1. isolated neutral C–O atom pair, in the lowest electronic state located: scalar-relativistic r2SCAN HOMO level at 0.6 Å separation -7.61 eV, HOMO level at 0.7 Å separation -8.07 eV, HOMO level at 0.8 Å separation -8.47 eV, HOMO level at 0.9 Å separation -8.82 eV, HOMO level at 1 Å separation -9.13 eV
2. an isolated pair of neutral Ca and Sr atoms, lowest electronic state found: scalar-relativistic r2SCAN HOMO level at 0.25 Å separation -3.16 eV, HOMO level at 0.3 Å separation -3.56 eV, HOMO level at 0.35 Å separation -3.65 eV, HOMO level at 0.4 Å separation -3.48 eV, HOMO level at 0.45 Å separation -3.40 eV, HOMO level at 0.5 Å separation -3.38 eV
3. isolated neutral N–Ir atom pair, in the lowest electronic state located: scalar-relativistic r2SCAN HOMO level at 1.1 Å separation -5.30 eV, HOMO level at 1.2 Å separation -5.61 eV, HOMO level at 1.3 Å separation -5.85 eV, HOMO level at 1.4 Å separation -6.02 eV, HOMO level at 1.5 Å separation -6.13 eV
4. an isolated pair of neutral N and Co atoms, lowest electronic state found: scalar-relativistic r2SCAN HOMO level at 0.4 Å separation -5.81 eV, HOMO level at 0.45 Å separation -5.62 eV, HOMO level at 0.5 Å separation -4.19 eV, HOMO level at 0.6 Å separation -3.75 eV, HOMO level at 0.7 Å separation -3.67 eV, HOMO level at 0.8 Å separation -3.66 eV
5. an isolated pair of neutral Cu and Br atoms, lowest electronic state found: scalar-relativistic r2SCAN HOMO level at 1.2 Å separation -6.88 eV, HOMO level at 1.3 Å separation -6.59 eV, HOMO level at 1.4 Å separation -6.39 eV, HOMO level at 1.5 Å separation -6.25 eV, HOMO level at 1.6 Å separation -6.15 eV, HOMO level at 1.8 Å separation -6.04 eV
6. isolated neutral C–Sn atom pair, in the lowest electronic state located: scalar-relativistic r2SCAN HOMO level at 0.45 Å separation -7.27 eV, HOMO level at 0.5 Å separation -7.02 eV, HOMO level at 0.6 Å separation -6.99 eV, HOMO level at 0.7 Å separation -7.13 eV, HOMO level at 0.8 Å separation -7.31 eV, HOMO level at 0.9 Å separation -7.45 eV
7. isolated neutral Ru–Cs atom pair, in the lowest electronic state located: scalar-relativistic r2SCAN HOMO level at 1.4 Å separation -4.89 eV, HOMO level at 1.5 Å separation -5.00 eV, HOMO level at 1.6 Å separation -4.72 eV, HOMO level at 1.8 Å separation -4.09 eV, HOMO level at 2 Å separation -3.45 eV, HOMO level at 2.2 Å separation -3.04 eV
8. an isolated pair of neutral Ti and Sr atoms, lowest electronic state found: scalar-relativistic r2SCAN HOMO level at 0.6 Å separation -4.11 eV, HOMO level at 0.7 Å separation -4.19 eV, HOMO level at 0.8 Å separation -4.40 eV, HOMO level at 0.9 Å separation -4.68 eV, HOMO level at 1 Å separation -4.40 eV, HOMO level at 1.1 Å separation -4.20 eV
9. an isolated pair of neutral H and K atoms, lowest electronic state found: scalar-relativistic r2SCAN HOMO level at 0.25 Å separation -2.59 eV, HOMO level at 0.3 Å separation -2.88 eV, HOMO level at 0.35 Å separation -2.85 eV, HOMO level at 0.4 Å separation -2.87 eV, HOMO level at 0.45 Å separation -2.89 eV, HOMO level at 0.5 Å separation -2.90 eV
10. an isolated pair of neutral Rb and Tc atoms, lowest electronic state found: scalar-relativistic r2SCAN HOMO level at 0.8 Å separation -5.79 eV, HOMO level at 0.9 Å separation -5.82 eV, HOMO level at 1 Å separation -5.13 eV, HOMO level at 1.1 Å separation -5.13 eV, HOMO level at 1.2 Å separation -5.27 eV, HOMO level at 1.3 Å separation -4.32 eV
11. an isolated pair of neutral Ne and Cs atoms, lowest electronic state found: scalar-relativistic r2SCAN (remark: the basis may hold a barely bound electron too tightly) HOMO level at 0.35 Å separation -0.59 eV
12. isolated neutral Cu–Se atom pair, in the lowest electronic state located: scalar-relativistic r2SCAN HOMO level at 2 Å separation -5.23 eV
13. isolated neutral Ni–Cd atom pair, in the lowest electronic state located: scalar-relativistic r2SCAN HOMO level at 2.2 Å separation -4.25 eV, HOMO level at 2.4 Å separation -4.01 eV
14. isolated neutral Si–Ir atom pair, in the lowest electronic state located: scalar-relativistic r2SCAN HOMO level at 0.6 Å separation -5.86 eV, HOMO level at 0.7 Å separation -6.00 eV, HOMO level at 0.8 Å separation -5.48 eV, HOMO level at 0.9 Å separation -4.89 eV, HOMO level at 1 Å separation -3.81 eV, HOMO level at 1.1 Å separation -4.06 eV
15. isolated neutral Mn–Y atom pair, in the lowest electronic state located: scalar-relativistic r2SCAN HOMO level at 0.25 Å separation -4.53 eV, HOMO level at 0.3 Å separation -5.00 eV, HOMO level at 0.35 Å separation -5.08 eV, HOMO level at 0.4 Å separation -4.72 eV, HOMO level at 0.45 Å separation -4.54 eV, HOMO level at 0.5 Å separation -2.92 eV
16. an isolated pair of neutral Li and Ge atoms, lowest electronic state found: scalar-relativistic r2SCAN HOMO level at 0.3 Å separation -6.62 eV, HOMO level at 0.35 Å separation -6.57 eV, HOMO level at 0.4 Å separation -6.46 eV, HOMO level at 0.45 Å separation -6.27 eV, HOMO level at 0.5 Å separation -6.04 eV, HOMO level at 0.6 Å separation -5.65 eV
17. isolated neutral Sn–La atom pair, in the lowest electronic state located: scalar-relativistic r2SCAN HOMO level at 2.4 Å separation -3.57 eV, HOMO level at 2.6 Å separation -3.39 eV
18. isolated neutral He–Mn atom pair, in the lowest electronic state located: scalar-relativistic r2SCAN HOMO level at 2 Å separation -4.01 eV, HOMO level at 2.2 Å separation -4.13 eV, HOMO level at 2.4 Å separation -4.24 eV, HOMO level at 2.6 Å separation -4.33 eV, HOMO level at 2.8 Å separation -4.40 eV, HOMO level at 3 Å separation -4.45 eV
19. an isolated pair of neutral Be and I atoms, lowest electronic state found: scalar-relativistic r2SCAN HOMO level at 1 Å separation -2.98 eV, HOMO level at 1.1 Å separation -3.50 eV, HOMO level at 1.2 Å separation -3.88 eV, HOMO level at 1.3 Å separation -4.12 eV, HOMO level at 1.4 Å separation -4.27 eV, HOMO level at 1.5 Å separation -4.39 eV
20. an isolated pair of neutral Zr and Pd atoms, lowest electronic state found: scalar-relativistic r2SCAN HOMO level at 0.7 Å separation -4.09 eV, HOMO level at 0.8 Å separation -3.97 eV, HOMO level at 0.9 Å separation -3.84 eV, HOMO level at 1 Å separation -3.86 eV, HOMO level at 1.1 Å separation -3.87 eV, HOMO level at 1.2 Å separation -3.85 eV
21. isolated neutral Cs–Pb atom pair, in the lowest electronic state located: scalar-relativistic r2SCAN HOMO level at 0.4 Å separation -4.89 eV, HOMO level at 0.45 Å separation -3.86 eV, HOMO level at 0.5 Å separation -3.86 eV, HOMO level at 0.6 Å separation -4.78 eV, HOMO level at 0.7 Å separation -2.63 eV, HOMO level at 0.8 Å separation -3.72 eV
22. an isolated pair of neutral Mg and Pt atoms, lowest electronic state found: scalar-relativistic r2SCAN HOMO level at 2 Å separation -4.10 eV, HOMO level at 2.2 Å separation -4.11 eV
23. isolated neutral Cu–La atom pair, in the lowest electronic state located: scalar-relativistic r2SCAN HOMO level at 0.3 Å separation -3.24 eV, HOMO level at 0.35 Å separation -3.42 eV, HOMO level at 0.4 Å separation -2.65 eV, HOMO level at 0.45 Å separation -3.78 eV, HOMO level at 0.5 Å separation -4.10 eV, HOMO level at 0.6 Å separation -2.64 eV
24. an isolated pair of neutral Br and Pd atoms, lowest electronic state found: scalar-relativistic r2SCAN HOMO level at 1.3 Å separation -5.52 eV, HOMO level at 1.4 Å separation -5.42 eV, HOMO level at 1.5 Å separation -5.40 eV, HOMO level at 1.6 Å separation -5.41 eV, HOMO level at 1.8 Å separation -5.50 eV, HOMO level at 2 Å separation -5.63 eV
25. isolated neutral Ni–Kr atom pair, in the lowest electronic state located: scalar-relativistic r2SCAN HOMO level at 0.6 Å separation -2.83 eV, HOMO level at 0.7 Å separation -2.58 eV, HOMO level at 0.8 Å separation -4.23 eV, HOMO level at 0.9 Å separation -5.57 eV, HOMO level at 1 Å separation -6.50 eV, HOMO level at 1.1 Å separation -6.50 eV
26. isolated neutral Be–Ag atom pair, in the lowest electronic state located: scalar-relativistic r2SCAN HOMO level at 0.9 Å separation -3.77 eV, HOMO level at 1 Å separation -3.84 eV, HOMO level at 1.1 Å separation -3.92 eV, HOMO level at 1.2 Å separation -3.99 eV, HOMO level at 1.3 Å separation -4.06 eV, HOMO level at 1.4 Å separation -4.12 eV
27. isolated neutral Ag–I atom pair, in the lowest electronic state located: scalar-relativistic r2SCAN HOMO level at 0.35 Å separation -5.38 eV, HOMO level at 0.4 Å separation -5.40 eV, HOMO level at 0.45 Å separation -5.47 eV, HOMO level at 0.5 Å separation -4.98 eV, HOMO level at 0.6 Å separation -4.33 eV, HOMO level at 0.7 Å separation -2.79 eV
28. isolated neutral He–Kr atom pair, in the lowest electronic state located: scalar-relativistic r2SCAN HOMO level at 0.7 Å separation -3.22 eV, HOMO level at 0.8 Å separation -3.07 eV, HOMO level at 0.9 Å separation -2.77 eV, HOMO level at 1 Å separation -2.10 eV, HOMO level at 1.1 Å separation -2.89 eV, HOMO level at 1.2 Å separation -3.80 eV
29. an isolated pair of neutral K and As atoms, lowest electronic state found: scalar-relativistic r2SCAN HOMO level at 0.5 Å separation -3.76 eV, HOMO level at 0.6 Å separation -3.64 eV, HOMO level at 0.7 Å separation -3.34 eV, HOMO level at 0.8 Å separation -3.22 eV, HOMO level at 0.9 Å separation -3.86 eV, HOMO level at 1 Å separation -3.89 eV
30. an isolated pair of neutral Co and Kr atoms, lowest electronic state found: scalar-relativistic r2SCAN HOMO level at 0.6 Å separation -2.45 eV, HOMO level at 0.7 Å separation -2.32 eV, HOMO level at 0.8 Å separation -3.97 eV, HOMO level at 0.9 Å separation -5.03 eV, HOMO level at 1 Å separation -5.74 eV, HOMO level at 1.1 Å separation -5.28 eV
31. isolated neutral Zn–Kr atom pair, in the lowest electronic state located: scalar-relativistic r2SCAN HOMO level at 0.25 Å separation -2.69 eV, HOMO level at 0.3 Å separation -3.29 eV, HOMO level at 0.35 Å separation -4.07 eV, HOMO level at 0.4 Å separation -5.63 eV, HOMO level at 0.45 Å separation -4.21 eV, HOMO level at 0.5 Å separation -3.54 eV
32. isolated neutral Ag–Ba atom pair, in the lowest electronic state located: scalar-relativistic r2SCAN HOMO level at 0.35 Å separation -1.85 eV, HOMO level at 0.4 Å separation -2.17 eV, HOMO level at 0.45 Å separation -4.02 eV, HOMO level at 0.5 Å separation -5.30 eV, HOMO level at 0.6 Å separation -4.55 eV, HOMO level at 0.7 Å separation -3.81 eV